Calculated properties

crystal & symmetry & method & p-type Fermi-level pinning energy relative to the G₀W₀ valence band maximum [eV] & depth of the n-type pinning level below the G₀W₀ quasiparticle CBM [eV] \\
\hline
ordered AgIn$_{0.5}$Ga$_{0.5}$TeSe & C2 & r2SCAN for the defects, against the other code's G0W0 band edges & 0.45 & -0.29 \\
cassiterite (SnO$_2$) & - & r2SCAN for the defects, against the other code's G0W0 band edges & 1.01 & -2.48 \\